| Compound | System | Method | Remark | Enthalpy at 298 K with respect to the infinitely separated reactants [kJ mol⁻¹] |
|---|---|---|---|---|
| the product complex of the gas-phase ligand exchange TaF5 + Al(CH3)2Cl → TaClF4 + Al(CH3)2F | singlet | PBE0-D3(BJ)//ωB97X-D3(BJ) | not checked against measurements | -131.4 |
| complex of Al(CH3)2Cl with atomic hydrogen that precedes the gas-phase abstraction yielding Al(CH2)(CH3)Cl and H2 | total electron spin 1/2 | r2SCAN-D4//ωB97X-D3(BJ) | not checked against measurements | -50.7 |
| complex of RhClF5 with AlCl2F formed when RhF6 and AlCl3 exchange ligands in the gas phase | multiplicity = 4 | PBE0-D3(BJ)//ωB97X-D3(BJ) | not checked against measurements | -258.7 |
| intermediate in the insertion channel leading to Zr(SiClF2)Cl3 in the gas-phase ZrCl4 + SiF2 reaction | singlet, both breaking and forming bonds present | PW6B95-D3(BJ)//ωB97X-D3(BJ) | not checked against measurements | -49.5 |
| intermediate formed when H2 oxidatively adds to RhCl(PF3)2 in the gas phase to afford RhH2Cl(PF3)2 | singlet, both breaking and forming bonds present | ωB97M-V//ωB97X-D3(BJ) | not checked against measurements | -45.5 |
| pre-reaction complex of the gas-phase ligand exchange MoOCl3 + SiH(CH3)3 → MoH(O)Cl2 + SiCl(CH3)3 | total electron spin 1/2 | r2SCAN-D4//ωB97X-D3(BJ) | not checked against measurements | -49.1 |
| the reactant complex of the gas-phase protolysis IrF6 + (CH3)3CNH2 → Ir((CH3)3CNH)F5 + HF | quartet | r2SCAN-D4//ωB97X-D3(BJ) | not checked against measurements; strong spin-orbit coupling is left out | -74.7 |
| intermediate of the gas-phase ligand exchange Al(N(CH3)2)3 + AlH3 → AlH(N(CH3)2)2 + AlH2(N(CH3)2) | singlet, both breaking and forming bonds present | r2SCAN-D4//ωB97X-D3(BJ) | not checked against measurements | -177.8 |
| reactant-side complex in the gas-phase protolytic ligand exchange TiF4 + (CH3)2NNH2 → Ti(CH3N(CH3)NH)F3 + HF | singlet state | r2SCAN-D4//ωB97X-D3(BJ) | not checked against measurements | -88.5 |
| the product complex of the gas-phase reaction Zr(N(CH3)2)4 + Si(OH)(NH2)3 → Zr(OSi(NH2)3)(N(CH3)2)3 + HN(CH3)2 | singlet; second reactant: a molecular model of a silanol on nitride; surface modeled: silicon nitride | PW6B95-D3(BJ)//ωB97X-D3(BJ) | not checked against measurements | -160.7 |
| reactant complex of the gas-phase reaction MoH2Cp2 + SiF(OSiH3)3 → MoHCp2F + SiH(OSiH3)3 | singlet; second reactant: a molecular model of a fluoride; surface modeled: silica | ωB97M-V//ωB97X-D3(BJ) | not checked against measurements | -36.9 |
| the product complex of the gas-phase protolysis Cu(iPr-amd) + HI → CuI + HiPr-amd | singlet; HiPr-amd: N,N'-diisopropylacetamidine, iPr-amd: N,N'-diisopropylacetamidinate | PW6B95-D3(BJ)//ωB97X-D3(BJ) | not checked against measurements | -304.0 |
| the reactant complex of the gas-phase reaction HN(CH3)2 + cyclo[OSiH2OSiH2OSiH2OSiH2] → CH3N(CH3)SiH2OSiH2OSiH2OSiH2OH | singlet; second reactant: a molecular model of a siloxane ring of four Si; surface modeled: silica | ωB97M-V//ωB97X-D3(BJ) | not checked against measurements | -31.2 |
| reactant complex of the gas-phase abstraction Ni(EtCp)2 + H → Ni(cyclo[C(CHCH3)CHCHCHCH])(EtCp) + H2 | total electron spin 1/2 | ωB97M-V//ωB97X-D3(BJ) | not checked against measurements | -68.7 |
| reactant complex (RC) of the protolysis InF3(g) + N2H4(g) → In(NH2NH)F2(g) + HF(g) | singlet state | r2SCAN-D4//ωB97X-D3(BJ) | not checked against measurements | -147.8 |
| reactant complex of the gas-phase abstraction Pt(acac)2 + OH → Pt(CH3C(O)CHC(CH2)O)(acac) + H2O | doublet; acac: acetylacetonate | PBE0-D3(BJ)//ωB97X-D3(BJ) | not checked against measurements | -29.7 |
| pre-reaction complex of the gas-phase ligand exchange ZnCl2 + AlH(CH3)2 → ZnHCl + Al(CH3)2Cl | singlet state | r2SCAN-D4//ωB97X-D3(BJ) | not checked against measurements | -101.1 |
| reactant-side complex (gas-phase insertion, SiH3N(CH3)2 + SiH2 → CH3N(CH3)SiH2SiH3) | singlet state | r2SCAN-D4//ωB97X-D3(BJ) | not checked against measurements | -136.0 |
| the reactant complex of the gas-phase abstraction Zn(C2H5)2 + CH3 → Zn(CH3CH)(C2H5) + CH4 | doublet | ωB97M-V//ωB97X-D3(BJ) | not checked against measurements | -12.0 |
| intermediate of the gas-phase reaction RuCp2 + Si(NH2)4 → Ru(NH2)Cp + Si(NH2)3(cyclo[CHCHCHCHCH]) | singlet, with both the old and the new bonds; second reactant: a molecular model of an amino group; surface modeled: silicon nitride | r2SCAN-D4//ωB97X-D3(BJ) | not checked against measurements | 174.1 |
| product complex of the gas-phase ligand exchange Mo(CH2CHCH2)Cp(CO)2 + Si2H6 → MoHCp(CO)2 + CH2CHCH2SiH2SiH3 | singlet state | ωB97M-V//ωB97X-D3(BJ) | not checked against measurements | 0.1 |
| an intermediate of the gas-phase protolysis NbCl5 + N2H4 → Nb(NH2NH)Cl4 + HCl | singlet, whose only reacting bonds are the old H-N and the new Nb-N | r2SCAN-D4//ωB97X-D3(BJ) | not checked against measurements | -38.3 |
| complex of Ga(CH3)F2 with Al(CH3)2F formed when GaF3 and Al(CH3)3 exchange ligands in the gas phase | singlet state | ωB97M-V//ωB97X-D3(BJ) | not checked against measurements | -322.7 |
| the reactant complex of the gas-phase ligand exchange NiCp2 + Al(CH3)3 → Ni(CH3)Cp + Al(CH3)2Cp | triplet | r2SCAN-D4//ωB97X-D3(BJ) | not checked against measurements | -15.9 |
| complex of RuClF4 with SiH2ClF formed when RuF5 and SiH2Cl2 exchange ligands in the gas phase | multiplicity = 4 | r2SCAN-D4//ωB97X-D3(BJ) | not checked against measurements | -141.8 |
| the reactant complex of the gas-phase protolysis RhCp(CO)2 + HCOOH → Rh(HCOO)(CO)2 + CpH | singlet | PW6B95-D3(BJ)//ωB97X-D3(BJ) | not checked against measurements | -25.5 |
| the reactant complex of the gas-phase reaction HfI4 + Si(OOH)(OSiH3)3 → Hf(OOSi(OSiH3)3)I3 + HI | singlet; second reactant: a molecular model of a hydroperoxide; surface modeled: silica | r2SCAN-D4//ωB97X-D3(BJ) | not checked against measurements | -59.4 |
| complex formed between WCl5 and CH3 prior to the gas-phase abstraction yielding WCl4 and CH3Cl | spin multiplicity 3 | PW6B95-D3(BJ)//ωB97X-D3(BJ) | not checked against measurements; strong spin-orbit coupling is left out | -23.8 |
| reactant complex of the gas-phase reaction Hf(N(CH3)2)3Cp + SiH3NHSiH3 → Hf(N(SiH3)2)(N(CH3)2)3 + CpH | singlet; second reactant: a molecular model of an imide bridge; surface modeled: silicon nitride | ωB97M-V//ωB97X-D3(BJ) | not checked against measurements | -34.2 |
| the reactant complex of the gas-phase oxidative addition RhCl(PF3)2 + H2O → RhH(OH)Cl(PF3)2 | singlet | PBE0-D3(BJ)//ωB97X-D3(BJ) | not checked against measurements | -98.6 |
| complex of WO(C2H5)F3 with Zn(C2H5)F formed when WOF4 and Zn(C2H5)2 exchange ligands in the gas phase | singlet state | r2SCAN-D4//ωB97X-D3(BJ) | not checked against measurements | -83.5 |
| reactant-complex minimum on the gas-phase potential energy surface for the addition MoO2Cl2 + NH3 → MoO(NH2)(OH)Cl2 | singlet state | PW6B95-D3(BJ)//ωB97X-D3(BJ) | not checked against measurements | -63.9 |